Calculated properties

a learned potential gives Co2VAl (Fm-3m) a lowest two-atom swap energy from a machine-learned potential of 0.77 eV and a ΔE of the lowest-energy competing ordering in a small cell (machine-learning potential) of 32 meV atom⁻¹.